DFT-PBEsol run on CuPt-ordered Ga0.5Al0.5As, tin on the arsenic site (next to 1 Al and 3 Ga), 1 of 14 replaced finished: ΔE_sub = 1.75 eV